Simulation summary

* NH(a) + O(a) → OH(a) + N(a) on Ir(100): harmonic transition-state theory on optB88-vdW//rev-vdW-DF2 (remark: the same calculation in rev-vdW-DF2 missed its lab check on barriers) log10(k_f/s⁻¹) at 200 °C, per site at unit coverages 8.6, log10(k_f/s⁻¹) at 300 °C, per site at unit coverages 9.3, log10(k_f/s⁻¹) at 400 °C, per site at unit coverages 9.8, lg(k_rev/s⁻¹) at 300 °C, site-normalised, unit coverages 11.1